Crystal; Symmetry; Functional; Quadrupole coupling size (Al) [MHz]; Highest NQR line (Al) [MHz]
SrAlSi₅O₂N₇; P1, #1; DFT (r2SCAN); 2.64; 0.767